| Crystal | Symmetry | Method | Result | experiment |
|---|---|---|---|---|
| K₂ZnB₂O₅ | C2/c | DFT-r2SCAN | net magnetic moment 0.0 μB/atom | - |
| wurtzite MgS | P6₃mc | DFT-r2SCAN | electronic permittivity by r2SCAN 3.76 | MgS (rock-salt, Fm-3m): electronic permittivity = 5.11 |
| Hg₂Cd₃ZnF₁₂ | Pmm2 | r2SCAN+rVV10 | density 7.43 g/cm³; cohesive energy 3.21 eV/atom | - |
| anti-ReO3 Cu₃N | - | DFT-HSE06 | net magnetic moment 0.0 μB/atom | - |